Zr2WGe2 (P4/mbm) was studied in r2SCAN meta-GGA, where its near-Fermi-level density of states (DOS, window half-width ≈ 0.4 eV) equals 0.324 states/eV per atom.
Within OFR2, a Mo atom occupying a Cr lattice site (Mo_{Cr}) in V5W2Cr (#139) (1 in 4) (remark: doubtful: it includes the strain energy of another functional's geometry) is found to have a substitution energy E_sub of -0.3 eV.